First-principles data

crystal & system & method & mean length of its Hf–O bonds with the surface prior to the kick [Å] & pre-kick Hf-F surface-attachment bond length [Å] & pre-kick F-Hf surface-attachment bond length [Å] & intragroup Hf-F bond length before the kick [Å] & Q$_{Bader}$(group) before recoil [e] & Bader partial charge on the recoil hafnium atom before it is kicked [e] \\
\hline
hydroxylated monoclinic HfO2(001), with 7.6 bridging OH per nm², then modified (OH replaced by F: 5.7 per nm²) & recoil ejection of HfF from the surface, kick along the outward normal to the group HfF as a whole with ligands that it shared with its neighbours, which has 4 Hf-O, 1 Hf-F and 1 F-Hf bonds to the surface and whose Hf lies 1.16 Å below the highest atom, 1.06 nm² cell at 0 K & r²SCAN & 2.05 & 2.12 & 2.17 & 2.10 & 1.87 & 2.62 \\